r2SCAN+rVV10 run on monoclinic AuBrCl (P21/c) finished: shortest interlayer contact = 3.75 Å